TiAuAl (I4mm), (110)-oriented surface, 6.2 Å film; HSE06; calculated VBM–CBM gap: 0.00 eV
Mo3WCo2Ni8Cu2 (I4/mmm); PBEsol; average DOS within approximately ±0.4 eV of the Fermi level: 1.474 states/eV per atom; spin polarization P close to the Fermi level: 13.58 %; maximum spin magnetic moment on a single atom: 0.847 μ_B; E_mix (ref. W₂CoNi₄Cu and Mo₂CoNi₄Cu, both P4/mmm): 2.862 meV atom⁻¹
TaNb2Si2 (P4/mbm), (100) surface, 6.7 Å film; PBEsol; WF: 4.39 eV
Si₁₃C (Imm2); mBEEF; calculated largest energy gap near the Fermi level: 0.215 eV; calculated HOMO-LUMO energy gap ΔEHL: 0.215 eV
K₂Te₅ (C2/m), bromine replacing tellurium (4-fold site), 1 in 20; HSE06 (remark: doubtful: it includes the strain energy of another functional's geometry); substitution energy: 0.63 eV
CoPt₂Ni₄ (R3m); PBEsol; average DOS within approximately ±0.2 eV of the Fermi level: 1.410 states/eV per atom; spin polarization P close to the Fermi level: -72.38 %; maximum spin magnetic moment on a single atom: 1.834 μ_B
Mg2SiGeO6 (P1); r²SCAN; unit cell dimension a: 2.887 angstrom; lattice constant b: 5.834 angstrom; length of lattice vector c: 6.645 angstrom
In₄GaTe₃Se₂ (R3m), (010)-oriented surface, 6.3 Å film; LDA; average DOS within approximately ±0.2 eV of the Fermi level: 0.218 states/eV per atom